Simulation summary

| Compound | Space group | Case | Theory | Remark | a$_{iso}$(¹¹⁹Sn) [MHz] | ¹¹⁹Sn dipolar hyperfine coupling T (A∥ = a$_{iso}$ + 2T) [MHz] |
|---|---|---|---|---|---|---|
| rutile SnO2 | P42/mnm | Nb on Sn's site next to Zn on Sn's site, charge +1, spin 1, about C1 symmetry, nucleus: Sn with 6 O at 2.01 to 2.17 Å, 2.17 Å from the atom with the most spin, mean of 2 alike | r²SCAN on HSE06 geometries | the isotropic part lacks core polarization | 77.8 | 2.92 |